{"formula": "iridium (Ir)", "sg": "No. 225", "case": "randomly distributed H interstitials, concentration of 12.0 per 100 host sites", "xc": "PBEsol", "minimum interatomic distance r_min for H-H pairs [Å]": 2.53, "shortest H–Ir distance [Å]": 1.86, "minimum interatomic distance r_min for Ir-Ir pairs [Å]": 2.63}